Crystal & System & Theory & Remark & Result \\
\hline
H interstitial in 1:1:4 (In:Ga:Zn) amorphous In-Ga-Zn oxide & sample-averaged & DFT-r2SCAN & a learned potential made the glass; not checked against measurements; the RPA puts such levels lower in energy & transition level below conduction band (+1/-1, between each charge's most stable site, counting only the hydride at -1) -0.96 eV \\
interstitial O in a-InGaZnO$_4$ cooled at a rate of 3 K ps⁻¹ & at a site where it rests at charge 0 as a peroxide ion, with O bonded to Zn at 2.08 Å, Ga at 2.20 Å, Zn at 2.21 Å, and O bonded to Ga at 1.93 Å, In at 2.20 Å & DD-PBE0 & a learned potential made the glass; not checked against measurements, and a related check on crystals missed; a single hole may be bound too weakly; one site in one model & transition level below conduction band (0/-1) 1.13 eV; transition level below conduction band (-1/-2) 1.07 eV; transition level above valence band (0/-1) 2.30 eV; transition level above valence band (-1/-2) 2.36 eV \\
self-trapped holes (a peroxide at charge +2) in amorphous Ga-Zn oxide (Ga:Zn = 1:1) & on atoms within a few Å of an O site at the top of the valence band, originally bonded to Zn at 1.89 Å, Zn at 1.90 Å, Zn at 1.91 Å & HISS & a learned potential made the glass; not checked against measurements, and a related check on crystals missed; a single hole may be bound too weakly; one site in one model; a lower form of another sort isn't counted & transition level below conduction band (+2/+1) 2.84 eV; transition level below conduction band (+1/0) 2.87 eV; transition level above valence band (+2/+1) 0.92 eV; transition level above valence band (+1/0) 0.89 eV \\
O interstitial in 10:1:1 (In:Ga:Zn) amorphous In-Ga-Zn oxide & O_a–O_b peroxo species when q = 0, r(O_a–In) = 2.28, 2.28 Å, r(O_b–Ga) = 1.92 Å, r(O_b–In) = 2.23, 2.60 Å & HSE06 (relaxed in HSE06) & a learned potential made the glass; not checked against measurements, and a related check on crystals missed; one site in one model; includes a lasting rearrangement of the glass & transition level below conduction band (0/-1) 0.35 eV; transition level below conduction band (-1/-2) 0.89 eV; transition level above valence band (0/-2) 1.48 eV; transition level above valence band (0/-1) 1.75 eV; transition level above valence band (-1/-2) 1.20 eV \\